According to r2SCAN + Kubo-Greenwood on PBEsol geometries, randomly distributed substitutional Cl on Ir sites in IrAl in #221 (c = 11.8/100 per lattice site, or 24% relative to Ir sites only, static ions, directional average) (remark: spin-orbit coupling, which is left out, would probably raise it; the lattice partly rebuilt itself on relaxing; a cell changed shape, which a film might not allow; not fully relaxed) has a residual resistivity ρ0 of 294 μΩ-cm and a residual electrical resistivity normalized by defect concentration of 25 μΩ cm per % of sites.